Simulation summary

Task: estimate the rev-vdW-DF2 result for one Zr atom on suspended single-layer 1H-TaS2 with one O substituting for S on the upper side (adsorption site on approach from below) (remark: the same calculation in r2SCAN+rVV10 missed its lab check).
Answer: height relative to the layer mid-plane (negative below) -2.48 Å

Task: estimate the HSE06 hybrid DFT result for a Li interstitial next to N on the O site (Li_i–N_O) in α-quartz SiO2 (charge +1, spin 1/2, about C1 symmetry, nucleus: O with 2 Si at 1.59 to 1.62 Å, 2.71 Å from the atom with the most spin).
Answer: principal component of A(¹⁷O) with the smallest absolute value -1.02 MHz, intermediate-magnitude principal value of the ¹⁷O hyperfine tensor -1.29 MHz, principal component of A(¹⁷O) with the largest absolute value -12.2 MHz and core-polarization contribution to the ¹⁷O isotropic hyperfine coupling constant 2.77 MHz

Q: What does RPBE//rev-vdW-DF2 give for the reaction Ir(EtCp)(chd)* → Ir(EtCp)* + chd* on Ir(211) precovered with 7.7 NH per nm² (1.82 nm² cell, chd: 1,3-cyclohexadiene) (remark: the barrier may be too high, as the path starts above the reactants' lowest state; it binds differently on the clean surface; the clean surface's value is doubtful)?
A: The transition-state energy relative to that on the clean surface, both referenced to the gas phase is 4.37 eV.

Q: What does ωB97M-V//ωB97X-D3(BJ) give for the gas-phase reaction MoF6 + CH3SH → Mo(CH3S)F5 + HF?
A: The quantum tunnelling correction factor at 100 °C from the Eckart model for the highest transition state is 1.5, the quantum tunnelling correction factor at 200 °C from the Eckart model for the highest transition state is 1.3, the quantum tunnelling correction factor at 300 °C from the Eckart model for the highest transition state is 1.2 and the quantum tunnelling correction factor at 400 °C from the Eckart model for the highest transition state is 1.1.

Task: estimate the one-shot HSE06 on r2SCAN+rVV10 orbitals and geometries result for a free-standing (100) film of 8 cation layers cut from tetragonal (P42/nmc) ZrO2 (indexed on a 3.6 × 3.6 × 5.2 Å cell, with 5 H2O taken up on each face per 37 Å² cell) (remark: not checked against measurements; it may have no barrier to the lower form; only metastable).
Answer: E_form from bulk monoclinic P21/c and free molecular H2O at 0 K -67.1 meV per cation

Q: What does HSE06 hybrid DFT give for Fe on the Hf site (Fe_Hf) in ferroelectric orthorhombic HfO2 (remark: this method missed its lab check on levels)?
A: The zero-phonon transition energy for hole capture by the q = -2 defect is 3.44 eV, the lattice reorganization energy λ (h⁺ capture, initial q = -2) is 0.97 eV, the average vibrational quantum for hole capture by a center of charge -2 is 68 meV, the Huang–Rhys factor S (lower bound, hole capture, q = -2) is 14.1, the crossing-point barrier for nonradiative multiphonon hole capture by the center in charge state -2 is 1.59 eV and the Eem (radiative h⁺ capture, initial charge -2) is 2.48 eV.

Task: estimate the HSE06 ΔSCF on r2SCAN+rVV10 geometries result for a C atom (in a molecule with no bond to the surface; bonded to H and 2 C; one of 5 alike) of intact adsorbed aniline on Si(100)(2×1) with 0.5 ML OH and 0.5 ML H paired on each dimer, with OH confined to one side of the row (adsorbate coverage of 0.85 per nm²) (remark: not checked against measurements; the surface is metastable, as it has a lower form).
Answer: ΔEB C 1s vs. gas-phase aniline C bonded to H and 2 C, mean over 5 such atoms -0.71 eV

Q: What does rev-vdW-DF2 give for MoCl5 adsorbed on Cl-precovered Mo(321) with 7.2 Cl atoms per nm² (1.11 nm² of surface per periodic cell) (remark: this method missed its lab check on clean surfaces; the layer rearranges into a higher form than its reference, and a lower one may exist; an adsorbed state may be short-lived; it may split as it lands)?
A: The change in adsorption energy relative to the clean surface (positive = weaker binding) is 4.09 eV.